Computed values

Q: What does scalar-relativistic CCSD(T) give for the Ag–Hg pair (neutral atoms, isolated) (lowest-energy state found, with respect to the isolated atoms) (remark: not checked against measurements; less sure, as one determinant describes the pair poorly)?
A: The V(r = 1 Å) is 313.1 eV.

Q: What does r2SCAN meta-GGA give for an O atom (bonded to 3 In and 1 Ga at 1.89 to 2.30 Å) in amorphous In-Ga-O with In:Ga = 1:1 (quenched, defect-free, sample ID 3) (remark: such values missed their lab check; a learned potential made the glass)?
A: The C_Q (e²qQ/h) of ¹⁷O is 2.50 MHz and the electric field gradient asymmetry parameter is 0.38.

Q: What does ωB97M-V//ωB97X-D3(BJ) give for gaseous MnI(CO)2 (name: dicarbonyliodomanganese)?
A: The change in cation energy upon geometry optimization from the neutral structure is -0.52 eV.

Q: What does r2SCAN+rVV10//rev-vdW-DF2 give for the reaction C6H6* → cyclo[CCHCHCHCHCH]* + H* on Si-terminated Mo3Si(110) (remark: not checked against measurements)?
A: The reaction energy with each species adsorbed separately is 0.20 eV.

Task: estimate the DFT-LDA result for monoclinic (P21/c) Hf0.5Zr0.5O2 with Ba on 3.12% of the cation sites and compensating vacancies on 1.56% of the O sites (stress-free, one quasi-random Zr16Hf15BaO63 cell) (remark: not checked against measurements).
Answer: average high-frequency dielectric constant ε∞ 5.13

Q: What does TASK on r2SCAN geometries give for SiGe:In (F-43m, N_In = 8.7×10²⁰ cm⁻³, 3.7% of Ge sites) (non-SOC calculation, ordered alloy host at its undoped r2SCAN lattice constants, periodic neutral impurity array) (remark: not checked against measurements)?
A: The number of mobile holes per impurity atom is 1.

Task: estimate the r2SCAN meta-GGA result for Cl trapped at a vacancy of Ta in TaN [P-62m] (the lowest of the inequivalent Ta sites, Cl next to 1 Ta and 6 N) (remark: rough, from a coarse k-mesh).
Answer: relaxation volume 5.0 Å³

Task: estimate the HSE06-D3(BJ)//r2SCAN+rVV10 result for the reaction Hf* + 4 F* + 3 Zn(C2H5)2(g) → Hf vacancy + HfF(C2H5)3(g) + 3 ZnF(C2H5)(g) at a top Hf atom (originally bonded to 6 F) on HfF4 surface with (100) orientation (in-plane supercell area: 1.52 nm2) (remark: r2SCAN+rVV10 missed its lab check on which materials etch).
Answer: net reaction energy per atom removed 6.71 eV

Task: estimate the HSE06 on r2SCAN geometries result for an O atom (bonded to 1 In and 3 Zn; 3.85 Å from the defect) at interstitial H (charge -1; as a hydroxyl; nearest metals Zn at 2.2 Å, Zn at 2.3 Å, In at 2.5 Å, In at 2.6 Å and In at 2.6 Å) in amorphous In-Zn-O with In:Zn = 1:3 (remark: such values missed their lab check; a learned potential made the glass; it may ionize in a larger cell; metals trap two of the electrons, and in HSE06 such forms are almost never as stable as charge +1; includes a lasting rearrangement of the glass).
Answer: C_Q (e²qQ/h) of ¹⁷O 2.16 MHz

Task: estimate the B3LYP-D4/C-PCM with no outer waters result for [WCl6]⁻ in aqueous solution (octahedrally coordinated, doublet spin state) (remark: a structure keeps a stray imaginary mode).
Answer: zero-point energy 17.9 kJ mol⁻¹, W–L sym. str. harmonic freq. 364 1/cm and co-ordination number of the tungsten centre 6

Task: estimate the r2SCAN+rVV10 result for a free-standing (0001) film of 12 cation layers cut from layered hexagonal (P63/mmc) AlN (indexed on a 3.3 × 3.3 × 4.1 Å cell, bare) (remark: not checked against measurements).
Answer: interlayer spacing between cation layers 1 and 2 (numbered from the surface, averaged over both faces) 2.001 angstrom, interlayer spacing between cation layers 2 and 3 (numbered from the surface, averaged over both faces) 2.072 angstrom, interlayer spacing between cation layers 3 and 4 (numbered from the surface, averaged over both faces) 2.058 angstrom, interlayer spacing between cation layers 4 and 5 (numbered from the surface, averaged over both faces) 2.060 angstrom, interlayer spacing between cation layers 5 and 6 (numbered from the surface, averaged over both faces) 2.059 angstrom and interlayer spacing between cation layers 6 and 7 (numbered from the surface, averaged over both faces) 2.059 angstrom

Q: What does PBE0-D3(BJ)/SMD//B3LYP-D4 with 12 explicit outer waters give for the ionization of [Zr(C2H3O2)(OH)3(H2O)2] in water to its conjugate base [Zr(C2H3O2)(OH)4(H2O)]⁻ and H⁺ (ligand, in any protonation state: acetate) (remark: the same calculation in ωB97M-V/SMD missed its lab check; the method's mean absolute error on like measurements is 2.2 log units)?
A: The dissociation constant (pKa, 25 °C) is 7.0.

Task: estimate the PBE0-D3(BJ) on r2SCAN+rVV10 geometries result for the reaction Si-OH + H2O → Si-OH + H2O of one molecule with one Si-OH bond in amorphous SiO2 containing one OH for every six silicon atoms (simulated as Si36O75H6) (single site chosen for a low-energy product: bond length 1.62 Å, Si under attack bound to 4 O, departing O bound to 1 H and 1 Si with a bond angle of 116°) (remark: not checked against measurements; the glass is a bond-switching model).
Answer: energy of the pre-reaction complex relative to the gas-phase molecule and the bare glass 0.03 eV

Q: What does r2SCAN with half a core hole give for an O atom (neighbours Ga at 1.91 Å (which has 4 O), Zn at 1.97 Å (4 O), Zn at 2.05 Å (5 O), In at 2.63 Å (6 O); 1.75 Å from the defect) at an O vacancy (charge +2; the missing O was bonded to 1 In, 1 Ga and 1 Zn; nearest metals Ga at 1.7 Å, Zn at 2.4 Å, In at 2.9 Å, Zn at 3.1 Å and In at 3.6 Å) in amorphous InGaZnO4 quenched at 270 K/ps (remark: such values missed their lab check; a learned potential made the glass; the structure isn't a minimum in HSE06)?
A: The O K-edge XAS onset shift vs. the same atom in the defect-free structure is -0.61 eV and the centre-of-gravity shift of the O K-edge absorption spectrum with respect to the same atom in the defect-free cell is -0.62 eV.

Task: estimate the DFT (PBEsol) result for Hf0.5Zr0.5O2:Y (Pca2₁, 6.25% cation-site substitution, 1.56% of O sites vacant for charge balance) ((111) thin film, in-plane biaxial strain -1%, one Hf15Zr15Y2O63 quasirandom supercell, homogeneous ferroelectric switching with the path passing through the tetragonal polymorph) (remark: the same calculation in r2SCAN+rVV10 missed its lab check; probably an upper bound; real films switch at far lower fields).
Answer: Ec,int from the path's maximum slope, forward direction 9.6 MV/cm and ideal coercive field from the steepest point of the switching energy profile, backward 8.7 MV/cm

Task: estimate the ωB97X-D3(BJ) result for gaseous TiCl(NH2)3⁻ (doublet, anion of: triamidochlorotitanium).
Answer: min. Hirshfeld spin pop., single NH2 ligand 0.02 and maximum Hirshfeld spin population (α − β) of one NH₂ fragment 0.03

Q: What does LDA on r2SCAN+rVV10 geometries give for a short-circuited Al(001)/BaTiO3(001)/Al(001) capacitor with a tetragonal P4mm film (16 cation planes thick, ending in TiO2 below and BaO above, fcc Al strained to fit the film, abrupt single-domain model, polarized away from the top interface) (remark: the same calculation in HSE06 missed its lab check; an electrode reconstructed; carriers spilled into the film in r2SCAN+rVV10, so barriers and fields reflect a pinned band edge, not the interface)?
A: The EC − EF at the interface that the polarisation points away from is -0.45 eV, the electron Schottky barrier height with polarization pointing toward the interface is -0.15 eV, the hole barrier height for polarization directed away from the interface is 2.21 eV and the Φp (P pointing toward the interface) is 1.91 eV.

Task: estimate the r2SCAN-D4//ωB97X-D3(BJ) result for the gas-phase dissociation SiF2(NEt2) → SiF2 + NEt2 (remark: not checked against measurements).
Answer: bond dissociation energy (BDE) at 0 K 2.12 eV

Q: What does r2SCAN meta-GGA give for polar orthorhombic (Pca2_1) Hf0.5Zr0.5O2, La on 6.25% of cation sites, Si on 3.12% of cation sites, compensating O vacancies on 1.56% of O sites (stress-free boundary conditions, one quasirandom Zr15Hf14La2SiO63 simulation cell, whole-cell polarization switching that swaps polar and spacer layers) (remark: the same calculation in r2SCAN+rVV10 missed its lab check; includes an atom's hop to another site; real films switch at far lower fields)?
A: The Ec,int from the path's maximum slope, forward direction is 23.1 MV/cm and the ideal coercive field from the steepest point of the switching energy profile, backward is 10.7 MV/cm.

Task: estimate the CCSD(T)//ωB97X-D3(BJ) result for the gas-phase DEA pathway from HC3N to the fragment anion CH⁻ and its neutral counterpart NCC (parent molecule: cyanoacetylene) (remark: not checked against measurements).
Answer: thermodynamic threshold energy at 0 K 7.96 eV

Task: estimate the HSE06 hybrid DFT result for a Fe-on-B substitution (Fe_B) in cubic BN (lowest-energy configuration for each charge state) (remark: a doubtful electronic state; not checked against measurements).
Answer: ε(0/-1) − E_VBM at ΔV/V = -1.5% (hydrostatic) 3.244 eV, ε(0/-1) − E_VBM at ΔV/V = +1.5% (hydrostatic) 3.203 eV, thermodynamic transition level ε(0/-1) relative to the valence band maximum under -2% biaxial strain in the (001) plane 3.109 eV, thermodynamic transition level ε(0/-1) relative to the valence band maximum under +2% biaxial strain in the (001) plane 2.969 eV, (0/-1) charge transition level above the VBM at -1% strain under uniaxial stress along [110] 3.170 eV and (0/-1) charge transition level above the VBM at +1% strain under uniaxial stress along [110] 3.177 eV

Q: What does r2SCAN on HSE06 geometries give for Mn on Zn's site in wurtzite ZnO [P63mc] (charge +2, spin 3/2, about Cs symmetry, nucleus: Mn with 4 O at 1.77 to 1.82 Å, part of the defect and with the most spin)?
A: The local spin population from Voronoi analysis is 2.755 electrons.

Q: What does r2SCAN+rVV10//rev-vdW-DF2 give for the reaction Ru(acac)* → Ru* + acac* on Ru(0001) (acac: acetylacetonate) (remark: this method puts whole depositions too far uphill)?
A: The reaction energy with each species adsorbed separately is -0.29 eV.

Task: estimate the DD-r2SCAN result for the N–vacancy complex (N_P–V_P) in zinc-blende GaP [F-43m, cubic] (lowest-energy configuration for each charge state) (remark: not checked against measurements).
Answer: P_min (q = +1, EF at VBM), lowest principal value of the elastic dipole tensor Pij (P > 0 for expansion) -22.6 eV, intermediate principal value of the elastic dipole tensor (positive = expansive) for charge state +1, Fermi level at the VBM -14.8 eV and largest principal value of the elastic dipole tensor in charge state +1 with the Fermi level at the VBM (positive for lattice expansion) -9.0 eV